Computed values

Formula	Space group	System	Theory	Result
InGaZnO4	P2/m	Li on Zn's site next to Sn on Ga's site, Ga and Zn ordered in rows, charge +1, spin 1/2, about C1 symmetry	DD-PBE0 on HSE06 geometries	net spin on all the Ga atoms -0.02 electrons; net spin on all the In atoms 0.00 electrons; net spin on all the Li atoms 0.00 electrons; net spin on all the O atoms 1.02 electrons; net spin on all the Sn atoms 0.00 electrons; net spin on all the Zn atoms 0.01 electrons
monoclinic gallium oxide	-	zinc incorporated on the gallium sublattice next to hafnium incorporated on the gallium sublattice, q = +1, S = 1/2, 4-fold and 6-fold coordinated Ga sites with mean O–Ga distances of 1.84 and 2.00 Å, approximate C1 symmetry	PBEsol on HSE06 geometries	net spin on all the Ga atoms -0.01 electrons; net spin on all the Hf atoms 0.00 electrons; net spin on all the O atoms 1.00 electrons; net spin on all the Zn atoms 0.01 electrons